An O atom (bonded to 1 In, 1 Ga and 1 Zn; 3.63 Å from the defect) at interstitial H (charge +1; as a hydroxyl; nearest metals Ga at 2.4 Å, Zn at 2.6 Å, Ga at 2.6 Å, Ga at 3.1 Å and Zn at 3.1 Å) in amorphous InGaZnO<sub>4</sub> (a-InGaZnO<sub>4</sub>) was studied in r2SCAN (remark: such values missed their lab check; a learned potential made the glass), where its ¹⁷O quadrupole coupling C_Q (eQV_zz/h) equals 4.85 MHz and its quadrupolar asymmetry parameter η<sub>Q</sub> equals 0.68.